Simulation summary

Compound  Symmetry  Functional  Reflectance (450 nm) [%]  Reflectance (550 nm) [%]  Reflectance (633 nm) [%]  Reflectance (650 nm) [%]
intermetallic Ba8Pd3Pt  R-3m  r2SCAN+rVV10  33  46  44  44
intermetallic CaNi  Pnma  r2SCAN meta-GGA  51  50  48  49
SrCoSn3  I4mm  r2SCAN meta-GGA  49  53  60  60
lanthanum magnesium iridium oxide (LaMgIrO6)  P312  r2SCAN meta-GGA  39  40  31  30